Computed values

When a Cl atom (in Cl2Sn; bonded to Sn, and to Ni of the surface) of reacted SnCl4 (split into Cl2Sn (on Ni and Si) and 2 × Cl (on Si)) on clean NiSi(010) (Pnma setting, b the shortest axis) (surface concentration Γ = 0.89 nm⁻²) is calculated with r2SCAN+rVV10 (remark: the thin slab distorts; the surface is metastable, as it has a lower form; other products may be lower), the length of the Cl–Sn bond is 2.60 Å, the adsorbate–substrate bond distance d(Cl–Ni) is 2.29 Å and the perpendicular height above the outermost heavy atom of the adsorbate-free substrate is 2.5 Å.